Crystal & Space group & Case & Theory & Result \\
\hline
trigonal ZrHf$_{2}$CN$_{2}$ & No. 164 & - & PET-OMat-S (machine-learned potential) & ΔE$_{f}$ -1.6 eV atom⁻¹ \\
rhombohedral RuFeBi$_{2}$O$_{6}$ & No. 146 & - & DFT (PBE) & net magnetic moment μ 0.5 Bohr magnetons per atom \\
MnPtSb & - & (110) film, about 11 Å thick & DFT (PBEsol) & computed energy gap 0.0 eV \\
orthorhombic WNbTa$_{4}$C$_{2}$N$_{4}$ & No. 44 & - & DFT (PBE) & average distance from W to its 3 nearest neighbors 2.022 Å \\